- otherwise hydrogen-covered silicon (110) surface, reaction GeCl4(g) → GeCl3* + Cl* (dissociative adsorption) at two top atoms that surface each other across a trough (bare Si and bare Si), 1.25 nm² surface cell: r²SCAN+rVV10 (remark: not checked against measurements) adsorption energy of the reactant before it reacts (negative values mean binding) -0.35 eV, energy change on going from the separated reactants to the product -2.94 eV
- non-crystalline SiO2 bearing 4.1 fluorine atoms per nm², etch step (*O)SiF3 + ClF3(g) → *OClF2 + SiF4(g) (ClF3 breaking the last Si-O back bond; once the site has reacted with 1 HF), initial d(Si-F) = 1.56, 1.57, 1.57 Å and d(Si-O) = 1.61 Å at the reacting Si, 1.61 Å bond broken, cell area 1.45 nm²: r²SCAN+rVV10 (remark: not checked against measurements; one patch of a glass that a learned potential made; one site of one small amorphous model; the surface is metastable, as it has a lower form) ΔE_ads prior to reaction (< 0 when bound) -0.29 eV, ΔE_rxn (separated reactants → separated products, best site found) -0.69 eV